Calculated properties

When a vacancy of N at the 180° domain wall on (10-10) in wurtzite AlN (the zigzag inversion boundary IDB*, charge +3, one defect per 93 Å² of wall, wall moving held flat) is calculated with r2SCAN on r2SCAN+rVV10 geometries (remark: not checked against measurements; uncorrected for its images' field, which can attract the wall), the barrier for the wall to step through the defect (easier direction) is 2.149 eV, the barrier for the wall to step through the defect (harder direction) is 3.197 eV, the highest overall climb for the wall to pass the defect (easier direction) is 3.649 eV and the highest overall climb for the wall to pass the defect (harder direction) is 3.831 eV.

When Be on the Al site at the 180° domain boundary on the (10-10) plane in wurtzite AlN (zigzag IDB*, defect charge -1 e, 1 defect/93 Å² of domain wall, wall constrained to stay flat while moving) is calculated with LDA on r2SCAN+rVV10 geometries (remark: not checked against measurements; uncorrected for its images' field, which can attract the wall), the barrier for the wall to step through the defect (easier direction) is 2.660 eV, the barrier for the wall to step through the defect (harder direction) is 2.838 eV, the highest overall climb for the wall to pass the defect (easier direction) is 3.123 eV and the highest overall climb for the wall to pass the defect (harder direction) is 3.124 eV.

We ran PBEsol on r2SCAN+rVV10 geometries on a proton bound to O at the 180° domain wall on (100) in tetragonal PbTiO3 (a and b constrained to SrTiO3 substrate values, total defect charge q = +1, defect at x, y, z = (0.5, 0, 0.5) in the non-polar parent phase cell, one per 65 Å² of wall area, no bowing or kinks during wall motion) (remark: not checked against measurements; uncorrected for its images' field, which can attract the wall) and found that its barrier for the wall to step through the defect (easier direction) is 0.428 eV, its barrier for the wall to step through the defect (harder direction) is 0.428 eV, its highest overall climb for the wall to pass the defect (easier direction) is 0.548 eV and its highest overall climb for the wall to pass the defect (harder direction) is 0.548 eV.

When B in place of Hf at the 180° domain wall on (010) in polar orthorhombic (Pca21) Hf0.5Zr0.5O2 (with the tetragonal pattern reversed and the polar layers in register, which is locally Pbca, cations ordered in planes that alternate along c, charge -1, defect at (0, 0, 0) of the non-polar parent's cell, one defect per 53 Å² of wall, wall moving with oxygen crossing the cation plane) is calculated with PBEsol on r2SCAN+rVV10 geometries (remark: not checked against measurements; an upper bound; uncorrected for its images' field, which can attract the wall), the barrier for the wall to step through the defect (easier direction) is 1.928 eV, the barrier for the wall to step through the defect (harder direction) is 1.952 eV, the highest overall climb for the wall to pass the defect (easier direction) is 1.973 eV and the highest overall climb for the wall to pass the defect (harder direction) is 1.975 eV.

We ran r2SCAN on r2SCAN+rVV10 geometries on Y on the Al site at the 180° domain boundary on the (21-30) plane in wurtzite AlN (array of kinks spaced 2.5 cells apart on an IDB*, wall moves as the kinks move, defect of charge 0, wall area 82 Å²/defect) (remark: not checked against measurements) and found that its barrier for the wall to step through the defect (easier direction) is 0.805 eV, its barrier for the wall to step through the defect (harder direction) is 0.837 eV, its highest overall climb for the wall to pass the defect (easier direction) is 1.178 eV, its highest overall climb for the wall to pass the defect (harder direction) is 1.189 eV and its barrier for the same area of wall without the defect is 1.027 eV.

When 180° domain wall on (100) in ferroelectric orthorhombic Pca2_1 HfO2 with Ce substituted for Hf at the wall (same tetragonal distortion in both domains, no polar-layer offset, q = 0, defect at nonpolar parent coordinates (0, 0, 0), 51 Å² of DW per defect, DW motion without O leaving its cation tetrahedron) is calculated with r2SCAN on r2SCAN+rVV10 geometries (remark: not checked against measurements; the fixed cell favours places midway through a step; depends on the cell's width), the barrier for the wall to step through the defect (easier direction) is 0.063 eV, the barrier for the wall to step through the defect (harder direction) is 0.064 eV, the highest overall climb for the wall to pass the defect (easier direction) is 0.423 eV and the highest overall climb for the wall to pass the defect (harder direction) is 0.428 eV.

When 180° domain wall on (100) in ferroelectric orthorhombic Pca2_1 Hf0.5Zr0.5O2 with Gd substituted for Hf at the wall (tetragonal pattern preserved, polar layers aligned, layered cation ordering alternating along c, charge state -1, defect at (0, 0, 0) in the nonpolar parent cell, one defect per 51 Å² of wall area, wall motion with O remaining inside its cation tetrahedron) is calculated with r2SCAN+rVV10 (remark: not checked against measurements; the fixed cell favours places midway through a step; depends on the cell's width; uncorrected for its images' field, which can attract the wall), the barrier for the wall to step through the defect (easier direction) is 0.025 eV, the barrier for the wall to step through the defect (harder direction) is 0.027 eV, the highest overall climb for the wall to pass the defect (easier direction) is 0.352 eV and the highest overall climb for the wall to pass the defect (harder direction) is 0.370 eV.

We ran r2SCAN on r2SCAN+rVV10 geometries on 180° domain wall on (010) in ferroelectric orthorhombic Pca2_1 HfO2 with Al substituted for Hf at the wall (defect of charge -1 at (0, 0, 0) in paraelectric parent coordinates, one per 53 Å² of Pbca-like wall, tetragonal pattern inverted, polar layers unshifted, oxygen traversing the cation plane as the wall advances) (remark: not checked against measurements; uncorrected for its images' field, which can attract the wall) and found that its barrier for the wall to step through the defect (easier direction) is 0.702 eV, its barrier for the wall to step through the defect (harder direction) is 0.955 eV, its highest overall climb for the wall to pass the defect (easier direction) is 1.122 eV and its highest overall climb for the wall to pass the defect (harder direction) is 1.128 eV.

When Nb substituting for Ti at the 180° domain wall on (100) in tetragonal PbTiO3 (a and b constrained to SrTiO3 substrate values, total defect charge q = +1, defect at x, y, z = (0.5, 0.5, 0.5) in the non-polar parent phase cell, one per 145 Å² of wall area, no bowing or kinks during wall motion) is calculated with r2SCAN on r2SCAN+rVV10 geometries (remark: not checked against measurements; uncorrected for its images' field, which can attract the wall), the barrier for the wall to step through the defect (easier direction) is 0.760 eV, the barrier for the wall to step through the defect (harder direction) is 0.761 eV, the highest overall climb for the wall to pass the defect (easier direction) is 0.817 eV and the highest overall climb for the wall to pass the defect (harder direction) is 0.817 eV.

We ran r2SCAN on r2SCAN+rVV10 geometries on a proton bonded to O at the 180° domain wall on (100) in polar orthorhombic (Pca2₁) Hf0.5Zr0.5O2 (DW with no tetragonal-mode reversal or polar-layer shift, alternating (001) cation planes, charge state +1, 4-coordinate O site at (0.25, 0.25, 0.25) of the nonpolar parent, 51 Å² of DW per defect, DW migration with O kept inside its cation tetrahedron) (remark: not checked against measurements; the proton changes its anion as the wall passes; the fixed cell favours places midway through a step; depends on the cell's width; a lower path may be missing; a well on the path isn't counted; uncorrected for its images' field, which can attract the wall; the defect changes its form as the wall passes) and found that its barrier for the wall to step through the defect (easier direction) is 0.273 eV and its barrier for the wall to step through the defect (harder direction) is 0.368 eV.

We ran LDA on r2SCAN+rVV10 geometries on Si in place of Hf at the 180° domain wall on (010) in polar orthorhombic (Pca21) HfO2 (with the tetragonal pattern reversed and the polar layers in register, which is locally Pbca, at +1% biaxial strain across the polar axis, charge 0, defect at (0, 0, 0) of the non-polar parent's cell, one defect per 53 Å² of wall, wall moving with oxygen crossing the cation plane) (remark: not checked against measurements; a lower path may be missing) and found that its barrier for the wall to step through the defect (easier direction) is 0.741 eV, its barrier for the wall to step through the defect (harder direction) is 1.230 eV, its highest overall climb for the wall to pass the defect (easier direction) is 1.288 eV and its highest overall climb for the wall to pass the defect (harder direction) is 1.288 eV.

We ran HSE06 on r2SCAN+rVV10 geometries on an O vacancy at the 180° domain wall on (100) in polar orthorhombic (Pca2₁) HfO2 (defect of charge +2 at the 4-coordinated O site (0.25, 0.25, 0.25) in paraelectric parent coordinates, one per 51 Å² of wall, tetragonal pattern unreversed, polar layers unshifted, oxygen staying within its cation tetrahedron as the wall advances) (remark: not checked against measurements; the fixed cell favours places midway through a step; depends on the cell's width; uncorrected for its images' field, which can attract the wall) and found that its barrier for the wall to step through the defect (easier direction) is 0.045 eV, its barrier for the wall to step through the defect (harder direction) is 0.296 eV, its highest overall climb for the wall to pass the defect (easier direction) is 0.627 eV and its highest overall climb for the wall to pass the defect (harder direction) is 0.644 eV.